α-Al<sub>2</sub>O<sub>3</sub>(0001) (initially bare) modified by replacing O with 2 Cl, 2.9 nm⁻², recoil ejection of AlCl from the surface, kick along the outward normal to the group fragment of 1 Al and 1 Cl as a whole with ligands that it shared with its neighbours, which has 3 Al-O and 1 Cl-Al bonds to the surface and whose Al lies 2.31 Å below the highest atom, 1.37 nm² cell at 0 K, one trajectory after a recoil of 22.56 eV / r2SCAN molecular dynamics / kinetic energy of the fragment of 1 Al and 1 Cl along the normal (at 6.5 fs): 20.52 eV / kinetic energy of the fragment of 1 Al and 1 Cl along the normal (at 13.23 fs): 16.46 eV / kinetic energy of the fragment of 1 Al and 1 Cl along the normal (at 20.39 fs): 12.56 eV / kinetic energy of the fragment of 1 Al and 1 Cl along the normal (at 29.53 fs): 9.20 eV / kinetic energy of the fragment of 1 Al and 1 Cl along the normal (at 39.61 fs): 7.67 eV / kinetic energy of the fragment of 1 Al and 1 Cl along the normal (at 50.59 fs): 6.65 eV